GeSiN2O (P2_1, #4), (100) surface, 4.8 Å film
functional: DFT-PBEsol
γ_surf: 1.7 J m-2

NaLi3TiSe4 (P-43m)
functional: DFT-r2SCAN
volume per atom: 26 Å³/atom